Simulation summary

SCAN predicts that Ge_Sn[0] in ordered Sn0.25Ge0.125Si0.625 (#35) (32-atom cell, from the pure elements) (remark: doubtful: it includes the strain energy of another functional's geometry) has a formation energy of -0.34 eV. SevenNet-l3i5 (machine-learned potential) gives V_S[0] in ordered Hf0.5Zr0.5SSe (#164) (24-atom cell, from the pure elements) (remark: doubtful: it includes the strain energy of another functional's geometry) a formation energy of 2.91 eV. PET-OMAD-S (machine-learned potential) predicts that V_S[0] (site 6 of 7) in WNb3S7Se (#156) (36-atom cell, from the pure elements) (remark: doubtful: it includes the strain energy of another functional's geometry) has a formation energy of 3.60 eV. r2SCAN meta-GGA gives Li_i[0] in hexagonal LaCl3 (#176) (24-atom cell, La-rich) a formation energy of -0.08 eV. PET-OMAD-S (machine-learned potential) gives V_Cd[0] in ordered Mg0.25Cd0.25Hg0.25Zn0.25Te (#82) (32-atom cell, from the pure elements) a formation energy of 2.18 eV. optB88-vdW gives H_i[0] in baddeleyite (ZrO2) (24-atom cell, Zr-rich) (remark: doubtful: it includes the strain energy of another functional's geometry) a formation energy of 2.12 eV. SevenNet-0 (machine-learned potential) predicts that V_Pb[0] in PbGe7 (#156) (32-atom cell, Ge-rich) has a formation energy of 0.61 eV. DFT-LDA gives As_Ga[0] (site 5 of 5) in InGa5P2As4 (#6) (24-atom cell, from the pure elements) (remark: doubtful) a formation energy of 2.07 eV.